formula; space group; system; method; remark; result
calcium ferrite-type SrIn2O4; -; Sr_In, site 4c at 0.07 0.25 0.39, in the growth that favours it most; r2SCAN with HSE06 band edges; -; formation energy (E_F = E_g/2) 1.04 eV
MAX-phase V2GaC; -; dilute S solute; DFT (r2SCAN); it replaces Ga; "dissolution energy at saturation 1.92 eV; volume difference relative to the pure host -2.9 Å³ per solute atom"
(011) orthorhombic Sc4ZrN5 surface; Immm; a half layer of N termination above Sc, N, Sc, N and Zr; DFT (r2SCAN); -; surface energy σ 2.09 J m⁻²
baddeleyite (ZrO2); -; Ti_Zr–O_i center; DFT (r2SCAN); the host may rearrange around Ti_Zr–O_i(-3); ε(3-/2-) − E_v 3.59 eV
rhombohedral La6MoO12; R-3; N_O, site 18f at 0.04 0.18 0.89, in the growth that favours it most; r2SCAN with HSE06 band edges; -; "formation energy in the +3 charge state with the Fermi level at the valence band maximum -1.81 eV; formation energy in the +2 charge state with the Fermi level at the valence band maximum -0.89 eV; formation energy in the -1 charge state with the Fermi level at the valence band maximum 3.95 eV"
(10-14) rhombohedral KErTe2 surface; R-3m; Te termination above KEr, from the bulk band edges; hybrid DFT (HSE06); 4f levels left out; electron affinity 2.91 eV
rhombohedral BiCO3; R-3m; -; r2SCAN+rVV10; -; "C–O nearest-neighbor distance 1.28 Å; Bi–O nearest-neighbor distance 2.53 Å"
In4Sn3O12; P1; (20-1) surface, ending in 2 O over 2 O and O, from the bulk band edges; hybrid DFT (HSE06); -; electron affinity 5.41 eV
LaRu2Al2B; P4/mmm; (001) surface, ending in Al over Ru2B; DFT (r2SCAN); -; work function Φ 3.96 eV
monoclinic C3H6NNaO4; P2_1/c; -; r2SCAN+rVV10; -; "area-normalized exfoliation energy 14.1 meV/Å^2; E_exfol/atom 9 meV per atom; ionisation energy of the monolayer 6.17 eV; electron affinity of an isolated layer 2.26 eV"
cubic antiperovskite K3OBr; -; -; r2SCAN+rVV10; -; enthalpy of formation -1.52 eV atom⁻¹
Zn2SeS; R3m; Al on Zn's site, site 3a at 0 0 0; r2SCAN with HSE06 band edges; -; "ε(0/+) − E_v 2.58 eV; E_c − ε(0/+) 0.03 eV"
monoclinic HfZrO4; Pc; W_Hf–V_O center, an ordered alloy; DFT (r2SCAN); "some electrons of W_Hf–v_O(-3) may be the host's own; some electrons of W_Hf(-3) may be the host's own"; binding energy of the complex for W_Hf′′′ + V_O^× -> (W_Hf-V_O)′′′ (energy released on pairing) 1.63 eV
(010) monoclinic Ag(NH3)Br surface; P2_1/m; H termination above AgNHBr, from the bulk band edges; r2SCAN+rVV10; -; E_vac − E_VBM 5.51 eV
Bi2Te1.133Se1.867; R-3m; random alloy; hybrid DFT (HSE06); -; calculated E_g bowing factor 0.30 eV
(100) monoclinic Nb2Te3 surface; C2/m; Te termination above 2 Te; r2SCAN+rVV10; -; Δz of surface Te (positive away from the slab center) -0.02 Å
Ba3Zr2O7; I4/mmm; K on Ba's site, site 4e at 0 0 0.19, in the growth that favours it most; r2SCAN with HSE06 band edges; -; formation energy (E_F = E_g/2) -0.48 eV
(01-18) rhombohedral Sr4AgF10 surface; R-3m; F termination above Sr, from the bulk band edges; DFT (r2SCAN); -; E_vac − E_VBM 5.85 eV
sinoite (Si2ON2); -; Sb_Si; hybrid DFT (HSE06); -; "ε(0/+) − E_v 3.15 eV; E_c − ε(0/+) 3.44 eV; ε(-/0) − E_v 3.28 eV; E_c − ε(-/0) 3.31 eV; ε(3-/-) − E_v 5.69 eV; E_c − ε(3-/-) 0.90 eV"
(013) orthorhombic NbIrS4 surface; Pmn2_1; S termination above S (out of IrS2), a half layer of S, Nb (out of Nb2S), S, IrS, NbS and S, from the bulk band edges; r2SCAN+rVV10; -; E_vac − E_VBM 6.02 eV
(10-10) hexagonal La3AgSiS7 surface; P6_3; S termination above S and La; DFT (r2SCAN); -; surface energy σ 0.63 J m⁻²
ZrSiO4; I41/amd; F on O's site next to a vacancy of O; hybrid DFT (HSE06); -; "metastable ε(-/0) − E_v 5.36 eV; metastable E_c − ε(-/0) 1.09 eV"
tetragonal Hf2RuPdBi2; I-42d; O_Bi; r2SCAN with HSE06 band edges; -; "ε(-/0) − E_v 0.01 eV; E_c − ε(-/0) 0.54 eV; ε(2-/-) − E_v 0.43 eV; E_c − ε(2-/-) 0.12 eV"
hexagonal Bi2Si3O9; P6_3/m; Sn_Bi, in the growth that favours it most; r2SCAN with HSE06 band edges; -; formation energy (E_F = E_g/2) 1.49 eV